Calculated properties

According to DFT-r2SCAN, Hf6PtCd (space group F4132) has a volume of 20.4 Å³/atom.

At the DFT-r2SCAN level, NaLa10Ru6Rh4Si8O (space group Amm2, No. 38) shows an energy of formation of -0.98 eV/atom.

At the DFT-r2SCAN level, Fe3Hg (space group P4_2/mcm, No. 132) shows an energy of formation of 0.23 eV/atom.

According to DFT-r2SCAN, the Ba2Ca3Si2N6(110) surface (space group C2/m, No. 12) has an ionization energy of 3.10 eV.

According to DFT-PBEsol, CsInF3 (space group Fm-3m, No. 225) has an energy of formation of -2.49 eV/atom.

At the DFT-r2SCAN level, Ti5Nb3B8C4 (space group R-3m, No. 166) shows a density of 5.71 g/cm³, an energy above competing phases of 7 meV/atom, a cohesive energy of 7.08 eV/atom and a states at Fermi level of 0.23 per eV per atom.

When WSi2 (P6222) is measured, the density is 10.12 g/cm³ (CrSi2 type (C40), X-ray density). According to DFT-r2SCAN, hexagonal WSi2 (space group P6_222, No. 180) has a density of 9.96 g/cm³, an energy above competing phases of 72 meV/atom and a cohesive energy of 6.01 eV/atom.

At the DFT-r2SCAN level, Mg3Nb6O11 (space group P-3m1) shows a shear modulus of 95.1 GPa and a Young's modulus of 246 GPa.

At the DFT-PBEsol level, Ta8Pt2C7 (space group P-3m1, No. 164) shows a computed band gap of 0.00 eV.

At the G0W0 from r²SCAN (with r²SCAN's spin-orbit coupling added) level, BaAu2O2 (space group I4_1/amd, No. 141) shows a computed least direct gap by G0W0 with spin-orbit coupling of 2.65 eV and a computed excess of the least direct gap over the band gap by G0W0 with spin-orbit coupling of 0.00 eV.

According to DFT-r2SCAN, the Pd3Au3Zn2Al4(100) surface (space group P1, No. 1) has a surface energy of 1.22 J/m2.

According to DFT-r2SCAN, VMo2CrAl6Si2 (space group P1) has a net moment of 0.00 μB/atom.

According to a learned potential, on a structure that the potential relaxed and DFT didn't, Ag4Bi7As8 (space group P21/m) has a volume by a learned potential, on a structure that it relaxed and DFT didn't of 24.90 Å³ per atom, a formation energy by a learned potential, on a structure that it relaxed and DFT didn't of 0.060 eV per atom and an energy above rivals by a learned potential, on a structure that it relaxed and DFT didn't of 60 meV per atom.

According to r²SCAN+rVV10, InAsS4 (space group I-4) has a depth of the self-trapped hole's level of 0.52 eV and a hole self-trapping energy of 0.03 eV.

According to r²SCAN+U, PbVO4 (space group I41/a) has a net moment of 0.00 μB/atom.

At the DFT-r2SCAN level, BiMg2AlMo6O24 (space group Pc) shows a net moment of 0.00 μB/atom.